{"compound": "Co8TiY3", "space_group": "R3m", "method": "DFT-PBEsol", "enthalpy of formation [eV/atom]": -0.20}
{"compound": "BaFeHfLaO6", "space_group": "I-4", "method": "DFT (r2SCAN)", "remark": "not the ground state; doubtful: two programs disagree under PBEsol", "mean distance d_avg of the 6 nearest atoms from the Hf site [Å]": 2.069}
{"compound": "K3Na6SbAs2O12", "space_group": "I222", "system": "on the lattice of Rb3Na6SbAs2O12", "method": "DFT-PBEsol", "calculated direct gap Eg,dir [eV]": 2.871}
{"compound": "CoCu", "space_group": "Pm-3m", "system": "P = 10 GPa", "method": "MEAM (force field)", "average volume per atom [Å3/atom]": 11.0}
{"compound": "CdO6ReSr2", "space_group": "Fm-3m", "method": "r2SCAN+D3(BJ)", "largest single-site spin moment (m_max) [μ_B]": 0.454}
{"compound": "CoFeInTi", "space_group": "F-43m", "method": "DFT (LDA)", "average volume per atom [Å3/atom]": 12.9}
{"compound": "Ge4Se3Te", "space_group": "Pm", "method": "hybrid DFT (HSE06)", "calculated direct gap Eg,dir [eV]": 1.250, "hole effective mass (harmonic mean over directions) [m_0]": 0.374}
{"compound": "Cu3Al2GaSe6", "space_group": "C2", "method": "GAM", "hole effective mass (harmonic mean over directions) [m_0]": 0.438}